DFT results

formula & system & theory & remark & result \\
\hline
rutile-type TiO2 with 2 substitutional Ga on the Ti sublattice and 1 vacancy on the O sublattice per 8-formula-unit cell & lowest arrangement found, (001) film at 0% biaxial strain, space group Cm & r²SCAN+rVV10 & not checked against measurements & computed band gap 2.45 eV \\
polar o-phase ZrO2 (Pca2_1) doped with Al on 6.25% of cation sites, with 1.56% of the O sites vacant for charge compensation and a further 3.12% vacant uncompensated & stress-free, one quasi-random Zr30Al2O61 cell, uniform polarization reversal with oxygen crossing the cation planes, through Pbcm & HSE06 on r²SCAN+rVV10 geometries & - & computed band gap (at the transition state) 1.90 eV \\
Ce:Hf0.5Zr0.5O2 in the antipolar Pbca phase, 12.5 cation% Ce & stress-free, one quasi-random Hf14Zr14Ce4O64 cell & HSE06 on r²SCAN+rVV10 geometries & not checked against measurements & computed band gap (counting any defect levels) 3.99 eV \\
Pca2₁ HfO2 & clamped to the polar phase's (111) plane at +2% biaxial strain, in its own lowest orientation & HSE06 on r²SCAN+rVV10 geometries & not checked against measurements & computed band gap 6.08 eV \\